When HfSiO₄ (F4̄3m) (biaxially strained by -2.25% in the (001) plane, cell otherwise fixed) is calculated with PBE, the lowest Γ-point phonon frequency excluding acoustic modes (imaginary reported as negative) is -120.9 1/cm, the mean electronic dielectric constant ε_∞ is 2.227, the n_∞ (orientational average) is 1.492 and the birefringence Δn (n_e − n_o) is 0.010. When unstrained HfSiO4 (phase not stated) is measured, the electronic permittivity is 3.8.
When LaHg₂ (P6/mmm) (biaxial ε_∥ = -3%, (0001) plane) is calculated with PET-OMat-S (machine-learned potential), the lowest Γ-point phonon frequency excluding acoustic modes (imaginary reported as negative) is 32.40 1/cm.
When FeIr₂Ni (P6̄m2) is calculated with SevenNet-l3i5 (machine-learned potential), the lowest Γ-point phonon frequency excluding acoustic modes (imaginary reported as negative) is 51.41 1/cm.
We ran PET-OMat-S (machine-learned potential) on A15 Nb3Pt (Pm-3n) (at 6 GPa) and found that its lowest Γ-point phonon frequency excluding acoustic modes (imaginary reported as negative) is 108.9 1/cm.